Simulation summary

Q: What does DFT (PBEsol) give for the band of the Si-Cl stretch of Cl bonded to Si (mixed with the motion of the slab's own bonds; one mode per cell) at the reacting site after the step HfCl4 → HfCl3* + Cl* on p(2×2) buckled-dimer reconstruction of clean Si(100) (1.2 nm² cell) (remark: the product may have lower forms)?
A: The harmonic wavenumber is 520 cm-1.

Q: What does r2SCAN+rVV10 give for a loss peak (mostly the O-H stretch of weakly hydrogen-bonded OH bonded to Si) in the infrared difference spectrum (after less before, reacting groups only, field normal to the surface, 20 cm-1 line width) of the step Mo(CO)6 → Mo(CO)5* + CO on α-cristobalite SiO2(101) with 4.9 single silanols per nm² (1.6 nm² cell) (remark: such values missed their lab check in r2SCAN+rVV10; the product may have lower forms)?
A: The harmonic wavenumber is 3693 cm-1.

Task: estimate the rev-vdW-DF2 result for the band of the O-H stretch of hydrogen-bonded OH bonded to Ge (one mode per cell) at the reacting site after the step O-H* + Hf(NEtMe)4 → O-Hf(NEtMe)3* + HNEtMe on Ge(100)-(2×1):H,OH (one of each per dimer, OH at the same end of every dimer in a row) (1.3 nm² cell) (remark: the product may have lower forms).
Answer: harmonic wavenumber 3108 cm-1

Task: estimate the rev-vdW-DF2 result for the band of the rock of CH3 bonded to N (mixed with the rock of CH3 bonded to C; skeletal bend at N bonded to two C and Hf; the 3rd highest in wavenumber of 3 such; one mode per cell) at the reacting site after the step N-H* + Hf(NEtMe)4 → N-Hf(NEtMe)3* + HNEtMe on AlN(10-10), with one NH2 on each top Al and one H on each top N (0.9 nm² cell) (remark: the product may have lower forms).
Answer: harmonic wavenumber 545 cm-1

Task: estimate the RPBE at r2SCAN's lattice result for a phosphorus substitutional on silicon adjacent to a phosphorus substitutional on silicon in beta-trisilicon tetranitride (P6_3/m, No. 176) (charge 0, Cs symmetry, local vibrational mode: the highest of 4, mainly a stretch of N-P).
Answer: harmonic wavenumber 1232 cm-1

Q: What does rev-vdW-DF2 give for the band of the umbrella of CH3 bonded to C (2 modes per cell) at the reacting site after the step O-H* + Hf(MeCp)2Me(OMe) → O-Hf(MeCp)2(OMe)* + CH4 on OH-terminated α-Al2O3(0001) with 15.3 bridging OH nm⁻² (1.4 nm² cell) (remark: such values missed their lab check in r2SCAN+rVV10; the product may have lower forms)?
A: The harmonic wavenumber (intensity-weighted mean) is 1354 cm-1.

Task: estimate the r2SCAN+rVV10 result for the band of the bend of OH bonded to two Hf (the higher in wavenumber of 2 such; 2 modes per cell) at the reacting site before the step O-H* + WF6 → O-WF5* + HF on hydroxylated monoclinic HfO2(-111), with 2.3 terminal OH and 2.3 bridging OH per nm² (1.3 nm² cell) (remark: such values missed their lab check in r2SCAN+rVV10).
Answer: harmonic wavenumber (intensity-weighted mean) 1084 cm-1 and harmonic wavenumber with D in place of H 786 cm-1

Q: What does RPBE at r2SCAN's lattice give for an aluminum substitutional on gallium adjacent to a silicon substitutional on gallium in indium gallium zinc oxide (InGaZnO4) (P2/m, No. 10) (Ga and Zn ordered in rows, charge +1, C1 but nearly Cs symmetry, local vibrational mode: the 2nd highest of 6) (remark: its lab check passed, but had no case like this)?
A: The harmonic wavenumber is 847 cm-1.

Task: estimate the RPBE at r2SCAN's lattice result for a boron substitutional on carbon adjacent to the carbon self-interstitial in 4H-carborundum (4H polytype, charge -1, Cs symmetry, local vibrational mode: the highest of 3 found about its light atoms, shared by the defect's C and B).
Answer: harmonic wavenumber 1340 cm-1

Q: What does DFT (r2SCAN) give for a nitrogen substitutional on oxygen adjacent to interstitial hydrogen in monoclinic zirconium(IV) oxide (charge +2, at a 3-fold site of O, C1 symmetry, local vibrational mode: the highest of 3, mainly a stretch of N-H)?
A: The harmonic wavenumber is 3391 cm-1, the harmonic wavenumber (D in place of the defect's H) is 2477 cm-1 and the harmonic wavenumber (¹⁵N in place of ¹⁴N at the defect's N) is 3383 cm-1.

Q: What does HSE06 at r2SCAN's lattice give for a phosphorus substitutional on indium in bixbyite diindium trioxide (charge +2, C2 symmetry, local vibrational mode: the 3rd highest of 4) (remark: its lab check passed, but had no case like this)?
A: The harmonic wavenumber is 892 cm-1.